HfO2 in Pca21, Si on Hf's site next to interstitial H, charge 0, spin 1/2, about C1 symmetry, nucleus: Si with 3 O at 1.64 to 1.66 Å and 1 H at 1.88 Å, part of the defect and with the most spin by HSE (remark: this charge is never the stable one; the electron may be partly the host's own) → atomic spin population (Voronoi partitioning) 0.393 electrons, s-projected spin magnetization within the atom's PAW sphere 0.121 electrons, Np↑ − Np↓ in the atom's PAW sphere 0.160 electrons, d-orbital spin population in the atom's PAW sphere 0.018 electrons
4H-SiC in P63mc, B on Si's site next to Ge on Si's site, 4H polytype, charge 0, spin 1/2, on the hexagonal site of Si and the hexagonal site of Si, about C1 symmetry, nucleus: Si with 4 C at 1.86 to 1.89 Å, 1.86 Å from the atom with the most spin, the lower in isotropic coupling's size of 2 such by DD-PBE0 on HSE06 geometries → atomic spin population (Voronoi partitioning) 0.006 electrons